DFT results

With spin-polarised G0W0 from HSE06 (with r2SCAN+U's spin-orbit coupling added), we obtain for grattarolaite (Fe<sub>3</sub>O<sub>3</sub>(PO<sub>4</sub>)) (space group R3m) a splitting of the conduction edge between the spins by G0W0 from HSE06 with spin-orbit coupling of 0.00 eV, a band gap by G0W0 from HSE06 with spin-orbit coupling of 4.91 eV and a margin from the conduction edge up to the lowest empty d level by G0W0 from HSE06 with spin-orbit coupling of 0.00 eV.